LaBi2O4I [P4/mmm, #123] by r²SCAN0 -> calculated minimum direct band gap 3.349 eV
CsLiTeBr4Cl2 [C2, #5] by HSE06 hybrid DFT -> calculated minimum direct band gap 3.487 eV
CaO6Cl2 [C2/c, #15] by HSE06 hybrid DFT -> calculated minimum direct band gap 6.744 eV
InB3N2P2 [Pmm2], +1.5% biaxial strain in the (010) plane by HSE06 hybrid DFT -> calculated minimum direct band gap 0.819 eV, median optical excitation energy 2.738 eV
Sr3Bi2Se6 [R-3m, #166], [1-100] axis strained uniaxially by -1.2% by HSE06+D3(BJ) -> calculated minimum direct band gap 1.301 eV
C6H4BClF3AsO2 [C2/c] by N12-SX -> calculated minimum direct band gap 3.768 eV
In2Al2AsSb3 [Fmm2, #42], in the unit cell of Ga2Al2AsSb3 by HSE06 hybrid DFT -> calculated minimum direct band gap 1.575 eV
Rb3SbF6 [R3, #146] by RS-DDH -> calculated minimum direct band gap 7.803 eV
AgAlIBr3 [P1, #1] by HSE06 hybrid DFT -> calculated minimum direct band gap 4.531 eV, directionally averaged hole effective mass (harmonic mean) 1.673 m₀
Ca3ScNSb2 [Immm] by HSE06 hybrid DFT -> calculated minimum direct band gap 0.793 eV
NaCd2GaO4 [I-42m, #121] by r2SCAN meta-GGA -> calculated minimum direct band gap 1.440 eV
K4TaNb3N8 [P-4, #81] by LAK -> calculated minimum direct band gap 2.841 eV
ScSiNO2 [Imma], on the lattice of LuSiNO2 by r2SCAN meta-GGA -> calculated minimum direct band gap 1.772 eV
AgScTe2 [I-42d, #122] by HSEsol -> calculated minimum direct band gap 2.418 eV
SnBi2HfO6 [R3, #146] by HSE06 hybrid DFT -> calculated minimum direct band gap 2.989 eV
RbPbP [P63mc, #186], in the unit cell of RbPbAs by DFT-LDA -> calculated minimum direct band gap 0.724 eV
Hf2ZrSn2S10 [P-3m1, #164] by rev-vdW-DF2 -> calculated minimum direct band gap 1.517 eV
Cd6Se4TeS [C222] by r2SCAN meta-GGA -> calculated minimum direct band gap 1.026 eV
InAl2Sb3 [Imm2, #44] by PBE0@PBE -> calculated minimum direct band gap 2.008 eV
CaMgMo2N6 [P1, #1], -2% equibiaxial strain in (010) by vdW-DF -> calculated minimum direct band gap 0.242 eV
Sr3MoO6 [P21/c, #14], at 4 GPa by HSE06 hybrid DFT -> calculated minimum direct band gap 3.944 eV
CaLiP [P63/mmc, #194] by HSE06 hybrid DFT -> calculated minimum direct band gap 2.340 eV
Au2AlGaO4 [R-3m, #166] by HISS -> calculated minimum direct band gap 2.861 eV
Li7TaO6 [R3], +1% biaxial strain in the (10-10) plane, other dimensions held by evGW0@r²SCAN -> calculated minimum direct band gap 7.570 eV